Formula; Case; Method; Remark; ¹⁷O C_Q [MHz]
amorphous InGaZnO₄ quenched at 3 K/ps; "O atom (bonded to 1 In, 1 Ga and 1 Zn; 3.83 Å from the defect) at interstitial H (charge +1; as a hydroxyl; nearest metals Zn at 2.5 Å, Zn at 2.6 Å, In at 2.7 Å, Zn at 2.9 Å and Zn at 3.0 Å)"; LAK on r2SCAN geometries; "such values missed their lab check; a learned potential made the glass"; 3.35